Calculated properties

We ran DFT-r2SCAN on CuNiSc$_{3}$Si (space group Cmcm) and found that its net spin moment is 0.03 μB per atom. We ran DFT-r2SCAN on D03 Fe3Be (space group Fm-3m) and found that its net spin moment is 1.91 μB per atom. When CaZrSe2 (space group P63/mmc) is calculated with DFT-r2SCAN, the net spin moment is 0.00 μB per atom. We ran DFT-r2SCAN on Os$_{2}$ReTa$_{2}$Zr (space group P$\bar{3}$m1) and found that its net spin moment is 0.00 μB per atom. We ran DFT-r2SCAN on BiMgCs (space group P4/nmm) and found that its net spin moment is 0.00 μB per atom. We ran DFT-r2SCAN on MgSiAs$_{2}$ (space group P$\bar{4}$2c) and found that its net spin moment is 0.00 μB per atom. We ran r2SCAN+U on CoO$_{2}$H$_{2}$ (space group C2/m) and found that its net spin moment is 0.00 μB per atom. We ran r2SCAN+U on Pt$_{2}$PdNiO$_{6}$ (space group Pbam) and found that its net spin moment is 0.00 μB per atom. We ran DFT-r2SCAN on Ni$_{4}$Fe$_{8}$Ce (space group I4/mmm) and found that its net spin moment is 1.78 μB per atom. When Mg$_{7}$Nd (space group Fm$\bar{3}$m) is calculated with DFT-PBE (remark: 4f moments left out), the net spin moment is 0.24 μB per atom. When LiBaBr3 (space group P21/m) is calculated with DFT-r2SCAN, the net spin moment is 0.00 μB per atom. We ran DFT-r2SCAN on Cs$_{3}$SbS$_{4}$ (space group I$\bar{4}$3m) and found that its net spin moment is 0.00 μB per atom. When Sb (space group Imma) is calculated with r2SCAN+rVV10, the net spin moment is 0.00 μB per atom. We ran DFT-r2SCAN on Al$_{2}$Gd (space group P6$_{3}$/mmc) (remark: the magnetic order is undecided) and found that its net spin moment is 0.00 μB per atom. When Al2Gd (Fd-3m) is measured, the saturation moment per atom is 2.37 μB. When Pt$_{2}$CaB$_{2}$ (space group Fddd) is calculated with DFT-PBE, the net spin moment is 0.00 μB per atom. We ran DFT-PBEsol on CuHBr2F (space group Pnma, no. 62) and found that its net spin moment is 0.00 μB per atom. When Ga$_{2}$Fe$_{2}$Sr$_{4}$O$_{11}$ (space group Cmmm) is calculated with r2SCAN+U, the net spin moment is 0.00 μB per atom. When Au$_{3}$Ho (space group C2/m) is calculated with DFT-PBE (remark: 4f moments left out), the net spin moment is 0.00 μB per atom. We ran r2SCAN+U on VFe$_{3}$O$_{6}$ (space group R3) and found that its net spin moment is 0.30 μB per atom. We ran DFT-r2SCAN on ScY$_{2}$Ge$_{2}$ (space group Pnma) and found that its net spin moment is 0.00 μB per atom. We ran DFT-PBE on NaMnCrF6 (space group R-3) and found that its net spin moment is 0.00 μB per atom. As measured, NaMnCrF6 (phase not stated) has a saturation moment per atom of 0.67 μB (4.2 K). When IrScY$_{2}$ (space group P2$_{1}$/c) is calculated with DFT-PBE, the net spin moment is 0.00 μB per atom. When CoFe (space group P6$_{3}$/mmc) is calculated with DFT-PBE, the net spin moment is 2.04 μB per atom. Experimentally, CoFe (Pm-3m) has a saturation moment per atom of 2.42 μB (ordered alloy). We ran DFT-r2SCAN on RbCaBiF6 (space group P-6) and found that its net spin moment is 0.00 μB per atom. We ran r2SCAN+U on Mn$_{2}$Sr$_{3}$O$_{8}$ (space group Imm2) and found that its net spin moment is 0.31 μB per atom. We ran DFT-r2SCAN on U$_{2}$CaO$_{6}$ (space group P$\bar{3}$m1) (remark: the magnetic order is undecided) and found that its net spin moment is 0.22 μB per atom. We ran DFT-PBE on AuIrBa$_{2}$Ge$_{2}$ (space group P2$_{1}$) and found that its net spin moment is 0.00 μB per atom. We ran r2SCAN+U on Ni$_{9}$O$_{10}$ (space group P$\bar{1}$) and found that its net spin moment is 0.00 μB per atom. When Be$_{2}$V$_{3}$ (space group P4/mbm) is calculated with DFT-r2SCAN, the net spin moment is 0.00 μB per atom. We ran r2SCAN+U+rVV10 on CrCaF$_{5}$ (space group C2/c) and found that its net spin moment is 0.00 μB per atom. When Mn$_{4}$K$_{3}$O$_{8}$ (space group C2/m) is calculated with DFT-r2SCAN, the net spin moment is 0.47 μB per atom. When ReNCl$_{2}$F$_{3}$ (space group P$\bar{1}$) is calculated with DFT-r2SCAN, the net spin moment is 0.00 μB per atom.